First-principles data

Crystal & Space group & System & Theory & Remark & Result \\
\hline
Zr4Ba5O12 & I4/mmm & (001) surface plane & DFT (r2SCAN) & - & workfunction 1.84 eV \\
V7CuAg8F48 & C2/m & - & DFT (r2SCAN) & the magnetic order is undecided & maximum local magnetic moment 0.34 μ_B; magnetic polarization J 0.00 T; energy advantage of parallel spin alignment over the best alternative arrangement 1 meV per magnetic atom \\
V4Ba7KO16TeI & Cm & - & DFT (r2SCAN) & - & computed smallest direct gap 2.13 eV \\
KC6Sb3 & P-3m1 & - & DFT (r2SCAN) & - & V/N 18.6 Å³ per atom \\